{"formula": "VPt2Al4", "sg": "R-3m", "xc": "PBEsol+SOC", "remark": "not the ground state", "density of states within about 0.4 eV of the Fermi level [states/eV per atom]": 0.498, "largest spin moment on one atom [μB]": 1.964, "largest orbital moment on one atom, in size [μB]": 0.016}
{"formula": "Ba3Ni2O6", "sg": "I4/mmm", "xc": "LDA", "density of states within about 0.4 eV of the Fermi level [states/eV per atom]": 0.743, "spin polarisation near the Fermi level [%]": -5.50, "largest spin moment on one atom [μB]": 0.465}
{"formula": "WAl12", "sg": "Im-3", "xc": "HSE06", "density of states within about 0.4 eV of the Fermi level [states/eV per atom]": 0.251}
{"formula": "Fe5BSi2", "sg": "I4/mcm", "xc": "PBEsol", "density of states within about 0.4 eV of the Fermi level [states/eV per atom]": 0.928, "spin polarisation near the Fermi level [%]": -32.50, "shear modulus (Hill average) [GPa]": 121.0, "Young's modulus (Hill average) [GPa]": 305.0, "elastic constant C11 [GPa]": 419.7, "elastic constant C12 [GPa]": 136.1}